Simulation summary

compound; system; method; remark; result
pristine titanium (0001) substrate; "surface Ti atom (bonded to 9 Ti, and to C of the adsorbate; level with the adsorbate-free surface's top heavy atom) beside reacted SiMe3(NMe2) (split into C5H14NSi (on Ti) and H (on Ti)), coverage 0.84 per nm²"; RPBE ΔSCF on r²SCAN+rVV10 geometries; "its lab check passed, but had no case like this; other products may be lower"; "core-level Ti 2p3/2 binding energy (from the Fermi level, calibrated to one measured line) 453.69 eV; core-level Ti 2p3/2 binding-energy shift (relative to the substrate's own line) -0.05 eV"
bare TiN(100); "surface Ti atom (bonded to 5 N, and to F of the adsorbate; 0.1 Å below the adsorbate-free surface's top heavy atom; one of 2 alike) beside intact adsorbed SiF2, coverage 0.86 per nm²"; RPBE ΔSCF on r²SCAN+rVV10 geometries; "its lab check passed, but had no case like this; its calibration, in a metal, may not carry over"; core-level Ti 2p3/2 binding energy (from the Fermi level, calibrated to one measured line) 454.88 eV
O-enriched TiN(001)/monoclinic HfO₂(010)/TiN(001) heterostructure (O excess of 7.5 nm⁻²); "added Ti atom (bonded to 6 O at 1.92 to 2.05 Å; 2.9 Å into the monoclinic HfO2(010) from the electrode's outer plane) at Ti on Hf's site (2.9 Å into the monoclinic HfO2(010) from the electrode's outer plane) in a stack"; LAK ΔSCF on r²SCAN geometries; "atoms' shifts narrowly missed their lab check; one small model of the interface; a final state screened by an electron from the metal, up to 1 eV under the poorly screened one"; "core-level Ti 2p3/2 binding energy (from the Fermi level, calibrated to one measured line) 456.91 eV; core-level Ti 2p binding-energy shift (relative to the mean line inside the electrode without the defect) 1.89 eV"
Si(100)-2×1 surface saturated with H–Si–Si–OH dimers, all oriented the same way within a row; "Ti atom (in C4H12O4Ti; bonded to 4 O, and to O of the surface) of reacted Ti(OMe)4 (turned into C4H13O5Ti (with OH from the slab, on Si)), coverage 0.85 per nm²"; PBEsol ΔSCF on r²SCAN+rVV10 geometries; "its lab check passed, but had no case like this; the surface is metastable, as it has a lower form; its calibration, in a metal, may not carry over; other products may be lower; less sure, as electrons probably drifted into a level that the hole pulls down; less sure for a transition metal in a compound"; core-level Ti 2p3/2 binding energy (from the vacuum level of the adsorbate-free surface, calibrated to one measured line) 461.17 eV
hydroxylated wurtzite ZnO(10-10), with 3.0 terminal OH, 3.0 bridging OH and 3.0 H2O per nm²; "Ti atom (in Cl3Ti; bonded to 3 Cl, and to 2 O of the surface) of the adsorbed product of the step O-H* + TiCl4 → O-TiCl3* + HCl, coverage 0.75 per nm²"; r²SCAN ΔSCF on r²SCAN+rVV10 geometries; "its lab check passed, but had no case like this; its calibration, in a metal, may not carry over; the product may have lower forms; less sure, as electrons probably drifted into a level that the hole pulls down; less sure for a transition metal in a compound"; core-level Ti 2p3/2 binding energy (from the vacuum level of the adsorbate-free surface, calibrated to one measured line) 461.80 eV
clean (001)-oriented C54 TiSi₂ surface; "surface Ti atom (bonded to 8 Si, and to Cl and Mo of the adsorbate; level with the adsorbate-free surface's top heavy atom; one of 2 alike) beside intact adsorbed MoCl5, coverage 0.64 per nm²"; RPBE ΔSCF on r²SCAN+rVV10 geometries; "its lab check passed, but had no case like this; the thin slab distorts; the surface is metastable, as it has a lower form; its calibration, in a metal, may not carry over; at best metastable, as a reacted form is lower"; core-level Ti 2p3/2 binding energy (from the Fermi level, calibrated to one measured line) 454.02 eV
OH-terminated anatase TiO₂(001) (4.7 terminal OH nm⁻²); "surface Ti atom (bonded to 5 O, and to N of the adsorbate; 1.6 Å below the adsorbate-free surface's top heavy atom; one of 2 alike) beside intact adsorbed N2H4, coverage 0.78 per nm²"; HSE06 ΔSCF on r²SCAN+rVV10 geometries; "the real surface's full reconstruction is left out; its calibration, in a metal, may not carry over; less sure for a transition metal in a compound"; core-level Ti 2p3/2 binding energy (from the vacuum level of the adsorbate-free surface, calibrated to one measured line) 463.67 eV
TiN(001)/a-Al₂O₃/TiN(001) stack with 5.2 extra O atoms per nm²; "Ti atom (bonded to 4 N at 1.98 to 2.17 Å and 2 O at 2.15 to 2.22 Å; 3.2 Å from the defect's centre; in the electrode's outer plane) at Al on N's site (2.1 Å into the amorphous Al2O3 from the electrode's outer plane) in a stack"; LAK ΔSCF on r²SCAN geometries; "atoms' shifts narrowly missed their lab check; one small model of the interface; the stack has a lower, rebuilt form; includes a wider rearrangement of the stack; atoms move off their sites"; "core-level Ti 2p3/2 binding energy (from the Fermi level, calibrated to one measured line) 455.33 eV; core-level Ti 2p binding-energy shift (relative to the mean line inside the electrode without the defect) 0.42 eV"
clean NiSi(010) surface (indexed in Pnma with b as the shortest axis); "Ti atom (in Br3Ti; bonded to 3 Br, and to 3 Ni and Si of the surface) of reacted TiBr4 (split into Br3Ti (on Ni and Si) and Br (on Si)), coverage 0.89 per nm²"; RPBE ΔSCF on r²SCAN+rVV10 geometries; "its lab check passed, but had no case like this; the thin slab distorts; the surface is metastable, as it has a lower form; its calibration, in a metal, may not carry over; other products may be lower; less sure for a transition metal in a compound"; core-level Ti 2p3/2 binding energy (from the Fermi level, calibrated to one measured line) 454.77 eV